Simulation summary

When hexagonal LuZn3N3 (P63/mmc, hexagonal) is calculated with HSE06, the theoretical band gap is 1.7 eV. When double perovskite Pb2MgTeO6 (Fm-3m, cubic) is calculated with r²SCAN, the theoretical band gap is 3.4 eV. We ran HSE06 on trigonal LaSnSbO6 (P312, trigonal) and found that its theoretical band gap is 5.1 eV. We ran HSE06 on KTl3Se2 (C2/m) and found that its theoretical band gap is 0.8 eV. When monoclinic K2ZrGe2O7 (C2/c, monoclinic) is calculated with HSE06 with spin-orbit coupling, the theoretical band gap is 5.9 eV. When monoclinic SnGeSe2 (Pm, monoclinic) is calculated with r2SCAN+rVV10 (remark: without spin-orbit coupling), the theoretical band gap is 0.0 eV. We ran HSE06+D3 on HgCrO4 (Cmcm) and found that its theoretical band gap is 2.8 eV. We ran HSE06 on monoclinic NdGaTe2 (P21/m, monoclinic) (remark: 4f levels left out) and found that its theoretical band gap is 1.3 eV.